Simulation summary

## tBuOH adsorbed on amorphous SiO2 with 4.1 OH per nm², non-dissociative adsorption, θ = 0.69 nm⁻²
ωB97M-V//r²SCAN+rVV10 results
remark: the same calculation in r2SCAN+rVV10 missed its lab check; one small patch, and a learned potential made the glass; the surface is metastable, as it has a lower form
adsorption energy, defined as E(adsorbate/surface) − E(surface) − E(free adsorbate): -1.14 eV

## aminated m-HfO2(001) (3.8 bridging NH2, 3.8 bridging OH per nm²) with adsorbed MoO2Cl2, non-dissociative adsorption, θ = 0.95 nm⁻²
rev-vdW-DF2//r²SCAN+rVV10 results
remark: not checked against measurements; the surface is metastable, as it has a lower form
adsorption energy, defined as E(adsorbate/surface) − E(surface) − E(free adsorbate): -1.52 eV

## RuCp2 adsorbed on amorphous Al2O3 with 7.2 F per nm², non-dissociative adsorption, θ = 0.90 nm⁻²
r²SCAN+rVV10 results
remark: not checked against measurements; one small patch, and a learned potential made the glass; the surface is metastable, as it has a lower form
adsorption energy, defined as E(adsorbate/surface) − E(surface) − E(free adsorbate): -1.00 eV

## Cl2 adsorbed on Si(100)-(2×1) with one OH and one H per dimer, all OH on the same side of the row, non-dissociative adsorption, θ = 0.85 nm⁻²
rev-vdW-DF2//r²SCAN+rVV10 results
remark: not checked against measurements; at best metastable, as a reacted form is lower in r2SCAN+rVV10
adsorption energy, defined as E(adsorbate/surface) − E(surface) − E(free adsorbate): -0.39 eV